Computed values

Calculations on Mg₂Co₃Ni₃C₂ [P4mm] with TPSS (remark: doubtful: it includes the strain energy of another functional's geometry) yield a total energy with respect to the Pmmm-ordered phase of 5.133 meV atom⁻¹.
With BLYP, we obtain for Fe2CoCu [I4/mmm] (remark: doubtful: it includes the strain energy of another functional's geometry) a total energy with respect to the Pmmm-ordered phase of -23.24 meV atom⁻¹.
With r²SCAN+D3(BJ)-ATM, we obtain for ScIn₂AlN₄ [Pmm2] a total energy with respect to the Pmmm-ordered phase of -35.37 meV atom⁻¹.
Calculations on Ti₂CN [Pmm2] with MACE-MPA-0 (machine-learned potential) yield a total energy with respect to the Pmmm-ordered phase of -10.72 meV atom⁻¹.
With WC, we obtain for Fe₂PtPd [Cmcm] (remark: doubtful: it includes the strain energy of another functional's geometry) a total energy with respect to the Pmmm-ordered phase of 0.287 meV atom⁻¹.
Calculations on Sc₃GaN₄ [Fmmm] with PET-OMat-S (machine-learned potential) yield a total energy with respect to the Pmmm-ordered phase of 2.979 meV atom⁻¹.
With MACE-MPA-0 (machine-learned potential), we obtain for CsCdI₂Br [Pmm2] a total energy with respect to the Pmmm-ordered phase of -2.540 meV atom⁻¹.